With HSE06, we obtain for silver substituting for silicon (Ag_Si) in hafnon (HfSiO₄) an emission FWHM at 300 K for electron capture in charge state -1 of 0.67 eV.

With r²SCAN, we obtain for an O atom (bonded to 3 In and 1 Zn; 3.65 Å from the defect) at an O vacancy (charge +2; the missing O was bonded to 3 In and 1 Zn; nearest metals Zn at 2.1 Å, In at 2.4 Å, In at 2.5 Å, In at 2.6 Å and In at 3.1 Å) in amorphous In-Zn oxide (In:Zn = 5:1) (remark: such values missed their lab check; a learned potential made the glass; the sign means little, as η is near 1) a ¹⁷O quadrupolar coupling constant C_Q of 3.69 MHz and an EFG asymmetry parameter η of 0.94.

With optB88-vdW on rev-vdW-DF2 geometries, we obtain for an ordered monolayer of the thiol C2H6S (R-SH → RS* + H*, R = ethyl, H* on a surface anion) on bare rutile TiO2(110) (2.61 molecules per nm², 1 per cell) (remark: this kind of calculation missed its lab check; sensitive to the slab's thickness; such changes were mostly too negative; protons moved, so the layer isn't quite the equation's product) a coating-induced vacuum level shift without band bending of -1.45 eV.

Calculations on a surface O atom (bonded to 2 Al, and to Si of the adsorbate; level with the adsorbate-free surface's top heavy atom; one of 2 alike) beside the adsorbed product of the step O-H* + O-SiCl3* → (O)2SiCl2* + HCl (earlier: SiCl4 binds at O-H and loses Cl as HCl) on hydroxylated (0001) surface of α-Al₂O₃ with a bridging OH density of 15.3 nm⁻² (adsorbate coverage of 0.73 per nm²) with r2SCAN+rVV10 (remark: the product may have lower forms) yield a shortest O–Al bond length of 1.83 angstrom, a largest bond length d(O–Al) of 2.08 angstrom and a substrate–adsorbate bond distance d(O–Si) of 1.63 angstrom.

Calculations on interstitial H near the interface of Si3N4 on GaN(1-100) (5.8 Å into the GaN from interface 2, bonded to 1 Ga + 1 N at charge +1, bonded to 3 Ga at charge -1) with HSE06 (remark: one site in one model; the H stays a proton, with its electrons on the stack's own atoms; this method missed its lab check) yield an effective U for charge state 0 of -1.45 eV.

With r2SCAN+rVV10 on r2SCAN geometries, we obtain for zinc interstitial in amorphous WO₃ (q = +2, cell-to-cell mean) (remark: not checked against measurements; a learned potential made the glass; may be too low, as a lower state was found; a lower path may be missing) a migration barrier over 10 Å from the lowest-energy site of 1.51 eV.

Calculations on a free-standing (100) film of 6 cation layers cut from antipolar orthorhombic (Pbca) HfO2 (indexed on a 10.0 × 5.2 × 5.0 Å cell, with 2 × (O added as a peroxide) on each face per 26 Å² cell) with PBEsol on r2SCAN+rVV10 geometries (remark: not checked against measurements; the bare film is only metastable) yield a chemisorption energy per O from O₂ as a peroxo species on the bare film (negative when favoured) of 0.055 eV.

With r²SCAN, we obtain for N on O's site next to a vacancy of Mg in MgO (space group Fm-3m) (charge +1, Cs symmetry, local vibrational mode: the only one, mainly a stretch of O-N) (remark: its lab check passed, but had no case like this) a Δω_harm (¹⁴N → ¹⁵N at the defect N) of -20.9 cm-1 and a change in harmonic vibrational frequency on ¹⁸O labelling of one ¹⁶O lying 1.32 Å from the N of the defect of -29.0 cm-1.

With LAK with a full core hole on r2SCAN geometries, we obtain for an O atom (neighbours Ga at 1.82 Å (which has 4 O), In at 2.21 Å (7 O), In at 2.22 Å (5 O); 2.97 Å from the defect) at an O vacancy (charge 0; the missing O was bonded to 1 In and 2 Ga; nearest metals In at 1.7 Å, Ga at 1.8 Å, Ga at 2.8 Å, Ga at 3.1 Å and In at 3.3 Å) in amorphous In-Ga oxide (In:Ga = 1:2) (1 eV broadening, energy scale calibrated to ZnO's measured peak) (remark: such values missed their lab check; a learned potential made the glass; includes a lasting rearrangement of the glass) an O K-edge absorption onset at a cross section of 0.25 Mb of 531.68 eV, an O K-edge absorption centroid position in the 528–548 eV window of 538.44 eV, an O K-edge XAS peak position (1st of 6 peaks) of 533.3 eV, an absorption peak position E_peak at the O K edge (peak 2 of 6) of 535.1 eV, an O K-edge absorption peak energy (3rd of 6 peaks) of 537.0 eV and an energy of the 4th of 6 peaks in the oxygen K-edge X-ray absorption spectrum of 539.5 eV.

With HSE06-D3(BJ)//r2SCAN+rVV10, we obtain for the reaction Ga* + F* + NH3(g) → Ga(NH2)* + HF(g) at a top Ga atom (originally bonded to 5 F) on GaF3(01-12) at its fivefold site (2.01 nm² cell) (remark: not checked against measurements) a reaction energy of the ligand uptake step of -0.49 eV.

Calculations on a free-standing 0.56 nm diameter [10-10] nanowire of Re (space group P6₃/mmc, no. 194) (periodic cell of 8 atoms, current parallel to the wire, at 300 K) with PBEsol on rescaled r2SCAN geometries (remark: not checked against measurements) yield a Sharvin conductance at a Fermi-level offset of -0.2 eV of 3.59 G₀, a Sharvin conductance at a Fermi-level offset of -0.1 eV of 2.82 G₀, a Sharvin conductance at a Fermi-level offset of +0.1 eV of 5.29 G₀ and a Sharvin conductance at a Fermi-level offset of +0.2 eV of 3.71 G₀.

With r²SCAN, we obtain for an In atom (bonded to 5 O; 3.04 Å from the defect) at interstitial H (charge -1; as H on metal; nearest metals In at 1.7 Å, Ga at 2.6 Å, In at 2.8 Å, In at 3.0 Å and In at 3.4 Å) in amorphous In-Ga mixed oxide with a molar In-to-Ga ratio of 2:1 (remark: not checked against measurements; a learned potential made the glass; usually not the lowest form at this charge; includes a lasting rearrangement of the glass; without the cell's charged background, about 0.2 eV higher per unit of positive charge; with the core hole its sign may differ) an initial-state In 1s core-level binding energy shift relative to the In average in the defect-free film of 0.05 eV and an In 1s binding energy shift in the initial-state approximation, relative to the same atom without the defect of 0.00 eV.

With r2SCAN on r2SCAN+rVV10 geometries, we obtain for the reaction Ta-N + H2 → Ta-H + H-N of one molecule with one Ta-N bond in amorphous-phase Ta₃N₅ (minimum from a search over such bonds) (remark: barely checked against measurements; a learned potential made the glass; probably about 0.2 eV too low, to judge by coupled cluster on molecules; the search is unsure in glasses with a metal; the attacked bond doesn't fully break) an ETS (vs. free gas + empty glass) of 0.84 eV.

With DD-PBE0 on HSE06 geometries, we obtain for carbon substituting for oxygen (C_O) in monoclinic Ga₂O₃ (-1 charge state, spin-1/2, at the O site with 3 Ga neighbors at an average distance of 1.87 Å, near-Cs symmetry) a sum of C atomic spin populations of 0.81 electrons, a sum of Ga atomic spin populations of 0.04 electrons and a sum of O atomic spin populations of 0.15 electrons.

With rev-vdW-DF2, we obtain for the band of the wag of NH2 bonded to Si (4 modes per cell) on (2×1)-reconstructed Si(100) surface with each dimer capped by one NH₂ and one H and all NH₂ on the same side of the row (lateral cell size 1.2 nm²) a harmonic band position averaged over modes with intensities as weights of 523 cm-1.

With r2SCAN+rVV10//rev-vdW-DF2, we obtain for CoH(PF₃)₄* → CoH(PF₃)₃* + PF₃* on the (100) face of CoSi, Co/Si-terminated, with 2.6 N(CH₃)₂ nm⁻² preadsorbed (simulation cell of 1.56 nm² in the surface plane) (remark: the same calculation in rev-vdW-DF2 missed its lab check on clean surfaces' barriers; it may split as it lands; the energy of spin polarization is rev-vdW-DF2's; only an estimate, as no saddle converged; the slab's lower magnetic state isn't used) a forward barrier Ea,fwd, referenced to the adsorbed reactant of 0.92 eV.

With PBE0-D3(BJ)/SMD//B3LYP-D4 with 12 explicit outer waters, we obtain for the acid dissociation [Zn(CH₂N₅)(H₂O)₅]⁺(aq) ⇌ [Zn(CH₂N₅)(OH)(H₂O)₃](aq) + H₂O + H⁺(aq) (ligand, in any protonation state: 5-aminotetrazolate) (remark: the same calculation in ωB97M-V/SMD missed its lab check; the method's mean absolute error on like measurements is 2.2 log units) a pKa value at 25 °C of 3.8.

With r2SCAN molecular dynamics, we obtain for the recoil ejection of H2O from the surface of α-cristobalite SiO₂(101) with 4.9 F per nm², after adding 1.2 HF per nm² (0.2623 eV recoil of H₂O as a whole along the outward surface normal, no covalent bonds to the surface, O 0.46 Å below the highest atom, 1.63 nm² cell, 0 K, single trajectory) (remark: may be off, as the trajectory didn't conserve energy well) an outward z-displacement of H₂O at time 31.3 fs of 0.52 angstrom, an outward z-displacement of H₂O at time 62.8 fs of 1.01 angstrom, an outward z-displacement of H₂O at time 97.3 fs of 1.51 angstrom, an outward z-displacement of H₂O at time 133.3 fs of 2.02 angstrom and an outward z-displacement of H₂O at time 169.3 fs of 2.51 angstrom.

With r2SCAN on HSE06 geometries, we obtain for the complex formed by sodium substituting for zinc and silver substituting for zinc (Na_Zn–Ag_Zn) in ZnO (charge -1, spin 1/2, about Cs symmetry, nucleus: O with 3 Zn at 1.94 to 1.95 Å and 1 Ag at 2.26 Å, 2.26 Å from the atom with the most spin, mean of 2 alike) (remark: sensitive to the k-mesh; the sign means little, as η is near 1) a nuclear quadrupole coupling constant of ¹⁷O of -1.01 MHz.

With PW6B95-D3(BJ)//ωB97X-D3(BJ), we obtain for the gas-phase protolysis WBr5 + HI → WBr4I + HBr (remark: the same calculation in ωB97M-V missed its lab check on activation energies; strong spin-orbit coupling is left out) an enthalpy barrier at 298 K with respect to the free reactants on the doublet potential energy surface of 6.0 kJ mol⁻¹.

With transition-state theory on rev-vdW-DF2 with r2SCAN+rVV10's prefactor, we obtain for an isolated Bi adatom on the bare InP(110) surface (remark: the same calculation in r2SCAN+rVV10 missed its lab check on barriers) a k_hop per path along the easiest direction (T = 25 °C) of 5.4e+07 s⁻¹, a k_hop per path along the easiest direction (T = 100 °C) of 4.2e+08 s⁻¹, a k_hop per path along the easiest direction (T = 250 °C) of 4.4e+09 s⁻¹ and a k_hop per path along the easiest direction (T = 400 °C) of 1.6e+10 s⁻¹.

Calculations on a C atom (in C4H12NSi; bonded to 2 H, N and C; one of 2 alike) of the adsorbed product of the step Si-H* + SiH2(NEt2)2 → Si-SiH2(NEt2)* + HNEt2 on H:Si₀.₅Ge₀.₅(100)-(2×1) with both atoms of every dimer singly H-terminated (adsorbate coverage of 0.82 per nm²) with HSE06 ΔSCF on r2SCAN+rVV10 geometries (remark: its lab check passed, but had no case like this; one random arrangement of the alloy; the product may have lower forms) yield a C 1s core ionization energy (relative to the vacuum level of the surface with no adsorbate, calibrated using one experimental peak) of 290.50 eV.

Calculations on the first transition state in the aqueous cleavage of the Si-Si bond of SiHF2-SiH3 (a cluster model of silicon) by water (helped by H3PO4) (3 further explicit waters, etchant at 1 mol/L, associative path; at this point: Si-O forms and H transfer) with B3LYP-D4/C-PCM yield a d(Si–Si) for the bond to the leaving group of 2.352 angstrom, a magnitude of the imaginary vibrational frequency of 596 cm-1, a length of the partially formed Si-O bond of 1.963 angstrom and an angle between the forming bond and the leaving-group bond of 90 deg.

With binary-encounter-Bethe (BEB) theory on G0W0 levels//ωB97X-D3(BJ), we obtain for gaseous c-C4F8 (name: octafluorocyclobutane) (remark: not checked against measurements) an electron-impact total ionization cross section (TICS) at 15 eV of 0.160 Å², an electron-impact total ionization cross section (TICS) at 20 eV of 1.47 Å², an electron-impact total ionization cross section (TICS) at 30 eV of 5.78 Å², an electron-impact total ionization cross section (TICS) at 50 eV of 11.1 Å², an electron-impact total ionization cross section (TICS) at 70 eV of 13.5 Å² and an electron-impact total ionization cross section (TICS) at 100 eV of 14.7 Å².